Simulation summary

At the PBEsol level, trigonal AlN2W [P3m1, trigonal] shows a Debye temperature (elastic) of 504.4 K.

At the r2SCAN level, trigonal Nb2Si [P-3m1, trigonal] shows a Debye temperature (elastic) of 335.9 K.

According to LDA, tetragonal BInN2 [P-4m2, tetragonal] has a Debye temperature (elastic) of 663.3 K.

According to PBEsol, tetragonal MoTaW2 [P4/mmm, tetragonal] has a Debye temperature (elastic) of 364.3 K.

According to LDA, In4P3Sb [I-42m] has a Debye temperature (elastic) of 269.0 K.

At the PBEsol level, In2NP [R3m] shows a Debye temperature (elastic) of 288.3 K.

At the r2SCAN level, B2 AgMg [Pm-3m, cubic] shows a Debye temperature (elastic) of 287.1 K.

According to r2SCAN, trigonal Ag2AlCu [P3m1, trigonal] has a Debye temperature (elastic) of 279.8 K.